Calculated properties

| Formula | Symmetry | System | Functional | Remark | Result |
|---|---|---|---|---|---|
| ordered In0.5Ga0.5Se | - | two-dimensional structure | hybrid DFT (HSE06) | doubtful | electron affinity 3.78 eV |
| rock-salt RbBr(110) slab | No. 225 | 14.5 Å film | DFT (PBEsol) | - | E_surf 0.21 J/m² |
| TiPtSi2(100) slab | No. 31 | 6.0 Å film | DFT (r2SCAN) | - | E_vac − EF 4.59 eV |
| TaMoS4 | - | neutral tantalum monovacancy in a sheet, 36-atom cell | DFT (PBEsol) | - | electronic density of states near the Fermi level (within about 0.4 eV) 0.546 states/eV per atom |